{"formula": "AuAg₂SiSe₄", "sg": "I-42m", "xc": "DFT (PBEsol)", "calculated band gap Eg [eV]": 0.00}